Simulation summary

RPBE-D3//r2SCAN+rVV10 predicts that SiH2(NHtBu)2 adsorbed on bare bixbyite In2O3(111) (molecularly adsorbed at 0.56 per nm²) (remark: not checked against measurements; at best metastable, as a reacted form is lower in r2SCAN+rVV10) has an E$_{slab}$+ads − E$_{slab}$ − E$_{ads}$,free of -1.45 eV.
RPBE-D3//r2SCAN+rVV10 predicts that O$_{2}$/H$_{2}$S-precovered zinc-blende ZnS(110) (one H$_{2}$S per top Zn, 33% split into SH and H) (molecularly adsorbed at 0.82 per nm²) (remark: not checked against measurements; at best metastable, as a reacted form is lower in r2SCAN+rVV10) has an E$_{slab}$+ads − E$_{slab}$ − E$_{ads}$,free of -0.10 eV.
RPBE//rev-vdW-DF2 predicts that MoF$_{5}$ adsorbate on tetragonal MoSi$_{2}$(112) (Si termination) precovered with CH$_{3}$ at 6.5 nm⁻² (in-plane cell area 1.24 nm²) (remark: the same calculation in rev-vdW-DF2 missed its lab check on clean surfaces; the surface itself rearranges; the layer rearranges into a higher form than its reference, and a lower one may exist; the layer has a lower arrangement that the search missed; may include a further rebuilding of the surface) has a chemisorption or physisorption energy (negative if bound) of 1.09 eV and a change in adsorption energy relative to the clean surface (positive = weaker binding) of 2.82 eV.
r2SCAN+rVV10 predicts that SiH2(NEt2)2 adsorbed on α-cristobalite SiO2(101) with 4.9 F per nm² (molecularly adsorbed at 0.61 per nm²) (remark: not checked against measurements) has an E$_{slab}$+ads − E$_{slab}$ − E$_{ads}$,free of -0.61 eV.
ωB97M-V//r2SCAN+rVV10 predicts that CO on Ge(100)-(2×1) where every dimer carries one SH on one atom and one H on the other, the SH always on the same side of the row (molecularly adsorbed at 0.78 per nm²) (remark: not checked against measurements) has an E$_{slab}$+ads − E$_{slab}$ − E$_{ads}$,free of -0.15 eV.
r2SCAN+rVV10 gives EtSH adsorbed on bare diamond(100), with symmetric dimers (2×1) (molecularly adsorbed at 0.99 per nm²) (remark: this method missed its lab check; a lower magnetic state wasn't used; at best metastable, as a reacted form is lower in r2SCAN+rVV10) an E$_{slab}$+ads − E$_{slab}$ − E$_{ads}$,free of -0.57 eV.
HSE06-D3//r2SCAN+rVV10 gives SiMe4 adsorbed on 4H-SiC(0001), with one H on each top Si atom (molecularly adsorbed at 1.02 per nm²) (remark: not checked against measurements) an E$_{slab}$+ads − E$_{slab}$ − E$_{ads}$,free of -0.39 eV.
r2SCAN+rVV10 gives NF3 adsorbed on fluorinated anatase TiO2(101), with 5.2 terminal F and 5.2 bridging F per nm² (coverage 0.86 per nm², intact) (remark: not checked against measurements) an E$_{slab}$+ads − E$_{slab}$ − E$_{ads}$,free of -0.24 eV.
vdW-DF2 gives BH$_{3}$ precursor or reactant on an unpassivated cubic TaN (100) surface, distorted (molecularly adsorbed at 0.65 per nm²) (remark: the same calculation in r2SCAN+rVV10 missed its lab check; the clean slab has a lower form in this method; the thin slab distorts; counts from the monomer, though the vapour can be largely dimers; the surface is metastable, as it has a lower form) an E$_{slab}$+ads − E$_{slab}$ − E$_{ads}$,free of -1.94 eV.
rev-vdW-DF2 gives HCOOH on clean Cu(100) (molecularly adsorbed at 0.99 per nm²) (remark: the same calculation in r2SCAN+rVV10 missed its lab check) an E$_{slab}$+ads − E$_{slab}$ − E$_{ads}$,free of -0.51 eV.
RPBE//rev-vdW-DF2 gives TiCpCl3 adsorbed on Si-terminated C54-TiSi2(111) precovered with 8.8 Si per nm² (in-plane cell area 1.82 nm²) (remark: the same calculation in rev-vdW-DF2 missed its lab check on clean surfaces; the search may have missed a lower arrangement of the layer) a chemisorption or physisorption energy (negative if bound) of 0.30 eV.
r2SCAN+rVV10 predicts that SiMe2(NMe2)2 adsorbed on chlorinated monoclinic HfO2(-111), with 2.3 terminal Cl and 6.9 bridging Cl per nm² (molecularly adsorbed at 0.76 per nm²) (remark: not checked against measurements) has an E$_{slab}$+ads − E$_{slab}$ − E$_{ads}$,free of -0.54 eV.